Simulation summary

formula  space group  system  method  remark  result
cubic zinc sulphide  -  interstitial K (Kᵢ), each chemical potential set to the energy per atom of the pure element  HSE06  a lower state may be missing; not checked against measurements  formation energy with Fermi level in mid gap 2.54 eV; most stable charge with Fermi level in mid gap 1 e; formation energy with Fermi level at valence band top (charge +1) 0.85 eV; formation energy with Fermi level at valence band top (charge 0) 3.89 eV
thermal ALD of TiSi2 on Si/Ti-terminated C54-TiSi2(131) (axes a < b < c) from Ti(N(CH3)2)3Cp, then SiHCl3, then H2  -  doses: 10 Pa for 2 s then 100 Pa for 10 s then 100 Pa for 10 s, with 5 s purges  a mean-field microkinetic model on RPBE//rev-vdW-DF2 (worse than guessing on published processes)  this model missed its lab check; the precursor already loosens a ligand as it lands; the model has no sink for the precursor's carbon, so any that stays limits growth; some by-products' volatility is assumed; saturation is unsure, as dense layers rebuild the surface; no growth of TiSi2; that may be false, as this functional puts deposition too far uphill  net Si growth per cycle (400 °C) -0.023 atoms/nm²; net Ti growth per cycle (400 °C) -0.012 atoms/nm²
reactant-side complex (gas-phase ligand exchange, Ta(CH₃)₂F₃ + Al(CH₃)₃ → Ta(CH₃)₃F₂ + Al(CH₃)₂F)  -  spin-zero state  ωB97M-V//ωB97X-D3(BJ)  not checked against measurements  enthalpy at 298 K relative to the separated reactants -51.9 kJ/mol
gaseous LaI3  -  name: lanthanum triiodide  G0W0@ωB97X-D3(BJ)//ωB97X-D3(BJ)  not checked against measurements  binding energy of occupied level 7 (counted from the highest, with levels of like energy grouped) 20.5 eV; binding energy of occupied level 8 (counted from the highest, with levels of like energy grouped) 27.2 eV
wurtzite ZnO  P63mc  F on O's site next to Na on Zn's site, charge 0, Cs symmetry  PBEsol at r2SCAN's lattice  -  mean distance from Na to 3 O neighbours (for the defect's Na) 2.182 Å; mean distance from F to 3 Zn neighbours (for the defect's F) 2.118 Å
bare Ta(110)  -  ordered monolayer of the phosphonic acid C10H6F17O3P (R-PO(OH)2 → RPO3* + H2, R = 1H,1H,2H,2H-perfluorodecyl)  optB88-vdW on rev-vdW-DF2 geometries  not checked against measurements; a small difference, which magnifies errors  reaction energy per added molecule (on going from 2.61 to 3.26 per nm², negative if favourable) -6.7 eV; reaction energy per added molecule (on going from 3.26 to 3.72 per nm², negative if favourable) -4.1 eV
a-In-Zn-O (cation ratio In:Zn = 5:1)  -  16 non-hydroxyl O atoms (those within 4 Å of the defect) at two interstitial H from a split H2 (charge 0; as one H on metal and a hydroxyl; the metals nearest to either H are In at 1.8 Å, Zn at 2.3 Å, In at 2.6 Å, In at 2.8 Å and In at 3.2 Å)  r2SCAN  not checked against measurements; a learned potential made the glass  mean initial-state O 1s binding-energy shift (relative to the same atoms without the defect) -0.04 eV
reaction Ru(cod)(CO)3* → Ru(cyclo[CCH2CH2CHCHCH2CH2CH])(CO)3* + H* on Ru(0001) precovered with 7.5 O per nm²  -  1.59 nm² cell, cod: 1,5-cyclooctadiene  harmonic transition-state theory on optB88-vdW//rev-vdW-DF2  the same calculation in rev-vdW-DF2 missed its lab check on clean surfaces' barriers; may be too fast, as any rise to the separated fragments isn't counted  log10 of the reaction probability per collision from the gas (300 °C, if the layer doesn't block it) 0.0